Computed values

As12Ge8P4PdZn7 (P1, triclinic); DFT (r2SCAN); ρ_calc 5.15 g/cc; formation energy with respect to competing phases 48 meV/atom; atomisation energy per atom 3.13 eV atom⁻¹; DOS at E_F 0.25 per eV per atom
GaLiO6Si2 clinopyroxene (C2/c, monoclinic); DFT (r2SCAN); elastic shear modulus 70 GPa; elastic modulus 178 GPa
ordered SiSe0.0625S1.9375 (C2, monoclinic); B3LYP; net magnetization 0.00 μB/atom
Nb5P4Pd4 (I4/m, tetragonal); DFT (PBEsol); net magnetization 0.00 μB/atom
CuSb3 (R-3m, rhombohedral); r2SCAN+rVV10; bulk modulus K 76 GPa
Ba4CuO12W2Y (P4/mmm, tetragonal); DFT (r2SCAN); ρ_calc 7.25 g/cc; formation energy with respect to competing phases 39 meV/atom; atomisation energy per atom 6.17 eV atom⁻¹
inverse perovskite CInTi3, (100) surface; the study of adsorption in HSE06+D4 (starting from r2SCAN's structures); ΔE_H* (HSE06+D4) -1.05 eV
olivine-type Mg2S4Si; derived from HSE06, and from the study of self-trapping (r2SCAN+rVV10, with the carrier's self-interaction removed), with any spin-orbit correction; calculated E_g (incl. any SOC shift) − STH level depth 3.29 eV
tetragonal boropollucite BCsO6Si2; hybrid DFT (HSE06); calculated bandgap 7.17 eV
Ge16Mg31Tl (I-43m, cubic); B3LYP; volume 22.3 Å3/atom
φ-AgIn2 (I4/mcm), (321) surface; DFT (r2SCAN) (remark: perhaps lowered by a distortion); specific surface energy 0.57 J m⁻²
Sc2GeTe4 (C2/m); DFT (PBEsol); elastic shear modulus 23 GPa; elastic modulus 57 GPa
beta-lithium gallium oxide, (010) surface; band alignment in G0W0 (on r2SCAN's bands); quasiparticle ionisation energy (IE) from G_0W_0 8.87 eV; electron affinity χ of the lowest-energy surface from G_0W_0 2.65 eV
Ca2Cl2Se (P-3m1, trigonal); r2SCAN+rVV10; ρ_calc 2.88 g/cc; formation energy with respect to competing phases 19 meV/atom; atomisation energy per atom 4.55 eV atom⁻¹
LaAsS (Pnma); DFT (r2SCAN); volume 24.1 Å3/atom
Cu16GaO24Sr7 (P1, triclinic); r2SCAN+U; volume 13.1 Å3/atom
Ga3N20O56Pt (C2, monoclinic), (110) surface; r2SCAN+rVV10 (remark: perhaps lowered by a distortion); specific surface energy 0.25 J m⁻²
Bi7Ge8ScTe20 (P3m1, trigonal); hybrid DFT (HSE06); calculated bandgap 1.18 eV
magnesium thioindate (P4_122, tetragonal); r2SCAN+rVV10; calculated minimum direct band gap 1.76 eV
Gd3TlO (Pm-3m); r2SCAN+rVV10; volume 22.3 Å3/atom
La2MgNbO6 (P21/c); hybrid DFT (HSE06); calculated minimum direct band gap 1.68 eV; calculated band gap including spin-orbit coupling 1.68 eV
SnSO4 (P-1); hybrid DFT (HSE06); calculated bandgap 4.47 eV
LiNbO3-type zinc tin trioxide; DD-RSH-CAM with spin-orbit coupling; calculated bandgap 4.37 eV [lab value: band gap = 3.4 eV]
NiSm4Zn (F-43m, cubic); DFT (r2SCAN) (remark: 4f moments left out); net magnetization 0.00 μB/atom
Ta2S3 (P21/m); DFT (r2SCAN); net magnetization 0.00 μB/atom
Hf3NSb (Cmcm, orthorhombic); DFT (r2SCAN); net magnetization 0.00 μB/atom
Fe3Si2V (C2/m, monoclinic), (001) surface; DFT (r2SCAN); specific surface energy 1.82 J m⁻²
ordered TiGe0.5Si1.5 (C222_1, orthorhombic), interstitial F (F_i); DFT (r2SCAN); interstitial fluorine binding energy 0.68 eV; change in cell volume induced by one extra fluorine atom 15.0 Å3; M_tot(host cell + one F atom) − M_tot(host cell) 0.00 μB
CsSe2Y (R-3m, rhombohedral); hybrid DFT (HSE06); calculated bandgap 2.63 eV
ORa3Si (Pnma, orthorhombic); hybrid DFT (HSE06); net magnetization 0.00 μB/atom
O5Pb3Ti (P2_1, monoclinic), Na-on-Pb substitution (Na_Pb); the study of a defect (r2SCAN, along one configuration coordinate); full width at half maximum of the defect emission at 300 K 0.57 eV; Huang-Rhys factor of the defect 18.6
Ba2Li3N4Ta (C2/c, monoclinic); DFT (r2SCAN); r2SCAN-calculated ε_inf 5.35